Calculated properties

low-density amorphous InGaZnO4 (5.24 g/cm³), In atom (neighbours O at 2.10, 2.12, 2.20 and 2.33 Å; nearest metal Zn at 3.15 Å; 2.35 Å from the defect) with the most spin in its sphere at an O vacancy holding one H (charge 0; as H on metal; the missing O was bonded to 1 In, 1 Ga and 1 Zn; nearest metals Ga at 1.9 Å, Zn at 2.3 Å, In at 2.3 Å, Zn at 2.7 Å and In at 3.2 Å) by LAK on r2SCAN geometries (remark: a learned potential made the glass; it may ionize in a larger cell; this form is never the stable one in HSE06) => local s spin magnetization inside the PAW sphere 0.224 electrons, l = 1 projected spin population in the atom's PAW augmentation sphere 0.088 electrons, d-projected spin population within the atomic PAW sphere -0.006 electrons